| Compound | Space group | System | Method | Remark | Result |
|---|---|---|---|---|---|
| YPd4Au3 | Pmma | Pt substituting for Au (site 2 of 3), 1 in 12 | MS0 | - | density of states within about 0.4 eV of the Fermi level 0.418 states/eV per atom |
| CeLaO2 | R-3m | Lu substituting for La, 1 in 7 | DFT (r2SCAN) | - | lattice constant a 3.554 Å; lattice constant c 17.39 Å; mean distance from the doped site to its 6 nearest neighbours 2.313 Å; change in volume per atom -1.807 % |
| TiNi2Al5 | P2/m | Ga substituting for Al (site 3 of 4), 1 in 20 | hybrid DFT (HSE06) | - | density of states within about 0.4 eV of the Fermi level 0.416 states/eV per atom |
| AlIn<sub>2</sub>Zr | I4/mmm | Si<sub>Al</sub> center, 1 in every 9 substituted | DFT (PBEsol) | - | substitution energy -0.10 eV |
| O<sub>6</sub>S<sub>2</sub>SeYb<sub>6</sub> | P-31m | - | DFT (PBEsol) | - | static dielectric constant 13.4 |
| AgCl<sub>3</sub>K | C2/c | neutral Ag<sub>i</sub> center, 30-atom supercell, referenced to the pure elements | DFT (r2SCAN) | doubtful | formation energy -0.39 eV |
| Cl<sub>2</sub>Cs<sub>2</sub>F<sub>4</sub>Rh(100) surface | I4/mmm | thickness t = 13.8 Å | r2SCAN+D3(BJ)-ATM | - | net magnetic moment 0.11 μB per atom |
| Ba<sub>3</sub>N<sub>6</sub>Sr<sub>3</sub>Ta<sub>2</sub> | Pm | - | PET-MAD-S 1.6+D3(BJ) (machine-learned potential) | - | volume 21.6 Å³ per atom |